DFT results

chalcopyrite ZnSnN2 by r²SCAN+rVV10 -> D_calc 6.59 g/cm^3, energy above the lowest-energy combination of other phases 7 meV per atom, cohesive energy (E_coh) 3.83 eV per atom
SmNiP (P63/mmc) by r²SCAN -> formation energy per atom -1.31 eV per atom
TaReP2 (P-6m2), (11-24)-oriented surface by r²SCAN -> electron work function 4.46 eV
InO (I4/mmm), start: r²SCAN by GW (G0W0@r²SCAN) -> calculated band gap 1.91 eV